First-principles data

Bi4Pd3Zr3 [#220]; r2SCAN shifted to the HSE06 gap; static index of refraction (electronic only) 5.70; high-frequency dielectric constant 32.5; refractive index at 589 nm 4.84; direct absorption onset at α = 1 μm⁻¹ 1.01 eV; calculated absorption edge offset above Eg 0.24 eV; direct absorption onset at α = 10 μm⁻¹ 1.13 eV
Cu2O3Sr [#65]; r2SCAN shifted to the HSE06 gap; static index of refraction (electronic only) 2.34; high-frequency dielectric constant 5.48; refractive index at 589 nm 2.55; optical birefringence (λ → ∞) 0.980; birefringence Δn at 589 nm 1.325; direct absorption onset at α = 1 μm⁻¹ 3.52 eV
CeNdBr5 [P21/m]; r2SCAN+rVV10 shifted to the HSE06 gap; static index of refraction (electronic only) 2.40; high-frequency dielectric constant 5.75; refractive index at 589 nm 2.28; optical birefringence (λ → ∞) 0.634; birefringence Δn at 589 nm 0.282; direct absorption onset at α = 1 μm⁻¹ 1.17 eV
CaCl6K2Mn [#148]; r2SCAN+U+rVV10 shifted to the HSE06 gap; static index of refraction (electronic only) 1.67; high-frequency dielectric constant 2.79; refractive index at 589 nm 1.69; optical birefringence (λ → ∞) 0.011; birefringence Δn at 589 nm 0.012; Abbe number 45
Rb3Dy3ZrS8 [R-3m]; r2SCAN+rVV10 shifted to the HSE06 gap; static index of refraction (electronic only) 2.21; high-frequency dielectric constant 4.88; refractive index at 589 nm 2.34; optical birefringence (λ → ∞) 0.144; birefringence Δn at 589 nm 0.194; direct absorption onset at α = 1 μm⁻¹ 3.01 eV
Br2FInV [#123]; r2SCAN+U shifted to the HSE06 gap; static index of refraction (electronic only) 2.22; high-frequency dielectric constant 4.93; refractive index at 589 nm 2.40; optical birefringence (λ → ∞) 0.045; birefringence Δn at 589 nm 0.053; direct absorption onset at α = 1 μm⁻¹ 2.26 eV
Bi2CaInO6 [#146]; r2SCAN shifted to the HSE06 gap; static index of refraction (electronic only) 2.48; high-frequency dielectric constant 6.14; refractive index at 589 nm 2.30; optical birefringence (λ → ∞) 0.013; birefringence Δn at 589 nm 0.229; direct absorption onset at α = 1 μm⁻¹ 1.35 eV
AlBr4Cd [#2]; r2SCAN+rVV10 shifted to the HSE06 gap; static index of refraction (electronic only) 1.94; high-frequency dielectric constant 3.75; refractive index at 589 nm 2.01; optical birefringence (λ → ∞) 0.109; birefringence Δn at 589 nm 0.160; Abbe number 17
GdCu3Fe4O12 [Im-3]; r2SCAN+U shifted to the HSE06 gap; static index of refraction (electronic only) 2.82; high-frequency dielectric constant 7.95; refractive index at 589 nm 3.96; direct absorption onset at α = 1 μm⁻¹ 2.09 eV; calculated absorption edge offset above Eg 0.00 eV; direct absorption onset at α = 10 μm⁻¹ 2.22 eV
Na4CuMo3O12 [P-1]; r2SCAN shifted to the HSE06 gap; static index of refraction (electronic only) 1.82; high-frequency dielectric constant 3.33; refractive index at 589 nm 1.86; optical birefringence (λ → ∞) 0.037; birefringence Δn at 589 nm 0.040; Abbe number 37
Br4Cs2HfI2 [#139]; r2SCAN+rVV10 shifted to the HSE06 gap; static index of refraction (electronic only) 1.95; high-frequency dielectric constant 3.79; refractive index at 589 nm 2.02; optical birefringence (λ → ∞) 0.056; birefringence Δn at 589 nm 0.076; Abbe number 17
double perovskite Ba2MgWO6 [Fm-3m]; r2SCAN shifted to the HSE06 gap; static index of refraction (electronic only) 2.09; high-frequency dielectric constant 4.35; refractive index at 589 nm 2.14; Abbe number 27; direct absorption onset at α = 1 μm⁻¹ 4.65 eV; calculated absorption edge offset above Eg 0.31 eV
BaIrO6Sb [#149]; r2SCAN shifted to the HSE06 gap; static index of refraction (electronic only) 2.23; high-frequency dielectric constant 4.96; refractive index at 589 nm 1.72; optical birefringence (λ → ∞) 0.300; birefringence Δn at 589 nm 0.733; direct absorption onset at α = 1 μm⁻¹ 1.77 eV
Ge2ON2 [Cc]; r2SCAN shifted to the HSE06 gap; static index of refraction (electronic only) 1.96; high-frequency dielectric constant 3.83; refractive index at 589 nm 2.00; optical birefringence (λ → ∞) 0.082; birefringence Δn at 589 nm 0.087; Abbe number 36 [experiment: Ge2ON2 (phase not stated): refractive index = 1.8 (film, GeO2 layer nitrided by long ammonia anneal)]
Pb2S3Sn [#44]; r2SCAN+rVV10 shifted to the HSE06 gap; static index of refraction (electronic only) 4.25; high-frequency dielectric constant 18.1; refractive index at 589 nm 4.57; optical birefringence (λ → ∞) 0.111; birefringence Δn at 589 nm 0.250; direct absorption onset at α = 1 μm⁻¹ 0.55 eV
La2BiInO7 [Imma]; r2SCAN shifted to the HSE06 gap; static index of refraction (electronic only) 2.12; high-frequency dielectric constant 4.50; refractive index at 589 nm 2.22; optical birefringence (λ → ∞) 0.068; birefringence Δn at 589 nm 0.079; direct absorption onset at α = 1 μm⁻¹ 2.71 eV